ScGaTiO$_5$ (P2$_1$/c, No. 14) was studied in r2SCAN+U, where its density equals 4.58 g/cm³.
TiTl$_2$ (C2/m, No. 12) (spin polarisation off) was studied in optB86b-vdW, where its formation energy equals 0.35 eV/atom.
V$_3$CoNi$_2$Si$_3$ (P2$_1$/c, No. 14) was studied in DFT-r2SCAN, where its formation energy equals -0.59 eV/atom.
The (11-23) surface of AgSbSe2 (R-3m) was studied in r2SCAN+D4 (remark: perhaps lowered by a distortion), where its surface energy equals 0.44 J/m2.
Within r2SCAN+rVV10, RhNbF$_8$ (P$\bar{1}$, No. 2) is found to have a density of 4.33 g/cm³, an energy above competing phases of 13 meV/atom and a cohesive energy of 4.70 eV/atom.
Hf$_6$GaSb (Pm$\bar{3}$, No. 200) was studied in DFT-r2SCAN, where its density equals 12.62 g/cm³, its cohesive energy equals 5.69 eV/atom and its states at Fermi level equals 1.016 per eV per atom.
Within DFT-r2SCAN, Zn$_2$Ga$_2$O$_5$ (I4/mmm, No. 139) is found to have a formation energy of -1.68 eV/atom.
Within r2SCAN+rVV10, HoGaBr$_6$ (C2/m, No. 12) is found to have a density of 4.45 g/cm³ and an energy above competing phases of 6 meV/atom.
Within r2SCAN+U, Magnéli phase V$_3$O$_5$ (P2/c, No. 13) is found to have a formation energy of -2.52 eV/atom. Experimentally, it has a formation enthalpy of -1933 kJ/mol (298 K).
CoTe (C2/m, No. 12) was studied in DFT-r2SCAN, where its net magnetic moment equals 0.00 μB/atom.
Lu3Fe2Si3 (Cmcm) was studied in DFT-r2SCAN, where its volume equals 17.4 Å³/atom.
BaBi3 (C2/m) was studied in r2SCAN+rVV10, where its density equals 8.52 g/cm³, its energy above competing phases equals 20 meV/atom, its cohesive energy equals 3.06 eV/atom and its states at Fermi level equals 0.22 per eV per atom.